With PBE, we obtain for SrFe2As2(1 0 1) (space group I4/mmm) (11.3 Å film) (remark: doubtful) an average nearest-neighbor distance of 2.485 Å, a distance between the top and bottom atomic planes of the slab of 10.26 Å and a minimum distance between any two atoms of 2.262 Å.

Calculations on SrPtIn2(0 0 1) (space group Cmcm) (4.0 Å film) with PBE yield a vacuum work function of 3.65 eV.

Calculations on a neutral B interstitial in VSe2 (space group P-3m1) (under +1.5% of biaxial strain in the (0001) plane, 24-atom cell) with PBE+D3(BJ) yield a maximum host-atom displacement of 0.320 Å.

Calculations on Cu3Au-type PtCu3 with optB86b-vdW yield a DOS near E_F (about ±0.4 eV) of 0.412 states/eV per atom.